First-principles data

r²SCAN+rVV10, harmonic gives Mg$_3$Ga$_2$S$_6$ (R$\bar{3}$m) a lowest optical phonon at Γ (negative if imaginary) by r2SCAN of 39 cm⁻¹, a highest phonon at Γ without the LO shift by r2SCAN of 473 cm⁻¹, a lowest phonon among the waves that double the cell (negative if imaginary) by r2SCAN of 17 cm⁻¹, a most imaginary phonon (negative, or 0 if there is none) by r2SCAN of 0 cm⁻¹, a top of the phonon spectrum by r2SCAN of 473 cm⁻¹ and a mean phonon frequency by r2SCAN of 234 cm⁻¹.

r²SCAN, harmonic predicts that BaZn2O3 (Cmc21) has a lowest optical phonon at Γ (negative if imaginary) by r2SCAN of 63 cm⁻¹, a highest phonon at Γ without the LO shift by r2SCAN of 580 cm⁻¹, a lowest phonon among the waves that double the cell (negative if imaginary) by r2SCAN of -17 cm⁻¹, a most imaginary phonon (negative, or 0 if there is none) by r2SCAN of -17 cm⁻¹ and a top of the phonon spectrum by r2SCAN of 588 cm⁻¹.

r²SCAN, harmonic predicts that Ti$_7$Co$_{16}$Ge$_8$Bi (Fm$\bar{3}$m) has a lowest optical phonon at Γ (negative if imaginary) by r2SCAN of 101 cm⁻¹, a highest phonon at Γ without the LO shift by r2SCAN of 307 cm⁻¹, a lowest phonon among the waves that double the cell (negative if imaginary) by r2SCAN of 68 cm⁻¹, a most imaginary phonon (negative, or 0 if there is none) by r2SCAN of 0 cm⁻¹, a top of the phonon spectrum by r2SCAN of 308 cm⁻¹ and a mean phonon frequency by r2SCAN of 199 cm⁻¹.

r²SCAN, harmonic gives Ti$_2$Pd$_3$ (Cmcm) a lowest optical phonon at Γ (negative if imaginary) by r2SCAN of 70 cm⁻¹, a highest phonon at Γ without the LO shift by r2SCAN of 269 cm⁻¹, a lowest phonon among the waves that double the cell (negative if imaginary) by r2SCAN of 37 cm⁻¹, a most imaginary phonon (negative, or 0 if there is none) by r2SCAN of 0 cm⁻¹, a top of the phonon spectrum by r2SCAN of 285 cm⁻¹ and a mean phonon frequency by r2SCAN of 154 cm⁻¹.